Simulation summary

With r2SCAN, we obtain for tetragonal (P42/nmc) Hf0.5Zr0.5O2 with Ti on 6.25% of the cation sites (clamped to the polar phase's (111) plane at +1% biaxial strain, in its own lowest orientation, one quasi-random Hf15Zr15Ti2O64 cell) (remark: the same calculation in r2SCAN+rVV10 missed its lab check; the tetragonal cell is distorted, and is tetragonal only on average) a mean static permittivity (at fixed strain) of 60.2, a static permittivity normal to the film (at fixed strain, with its fourfold axis at about 55° to the film's normal) of 62.2, a lowest principal static permittivity (at fixed strain) of 18.9, a middle principal static permittivity (at fixed strain) of 54.8 and a highest principal static permittivity (at fixed strain) of 106.8. With PBEsol, we obtain for Ba- and O-deficient BaTiO$_{3}$ perovskite (1 V_Ba and 1 V_O in 8 formula units) (lowest arrangement found, stress-free, space group Cm, pseudocubic axes a ≤ b ≤ c, single domain at 0 K and fixed strain) (remark: the same calculation in r2SCAN+rVV10 missed its lab check; the cell is polar, so this may be a frozen ferroelectric's response) a mean static permittivity of 67.5, a static permittivity along a of 89.2, a static permittivity along b of 89.2 and a static permittivity along c of 24.3.